With r2SCAN meta-GGA, we obtain for AgIr2O5 (space group P2/m) a net spin moment of 0.00 μB/atom.
With r2SCAN+U, we obtain for Ni6O8Pt (space group Fm-3m) a mean atomic volume of 9.9 Å^3/atom.
Calculations on La2SnO5 (space group Pccn) with r2SCAN+rVV10 yield a mean atomic volume of 13.8 Å^3/atom.
With r2SCAN+rVV10, we obtain for AlO5Sr2Y (space group P2_1/c) a heat of formation of -3.43 eV per atom.
Calculations on CaAu3BiF2 (space group P21/c) with r2SCAN meta-GGA yield a mean atomic volume of 19.0 Å^3/atom.
With r2SCAN+rVV10, we obtain for MoNi2P3Zn (space group Pm) a heat of formation of -0.45 eV per atom.
Calculations on CoFe3Si4Y2 (space group P4/nmm) with r2SCAN meta-GGA yield a heat of formation of -0.62 eV per atom.
Calculations on Al3B2O16Si2V3 (space group P1) with HSE06 hybrid DFT yield a maximum local moment m_max of 1.46 μ_B, a magnetisation μ_0M of 0.10 T and a min(E_non-FM) − E_FM of -3 meV per magnetic atom.